Simulation summary

Pt2Co5NiGe4 in Fmm2 was studied in DFT-PBEsol, where its average nearest-neighbor distance around Co (CN = 9) equals 2.523 Å.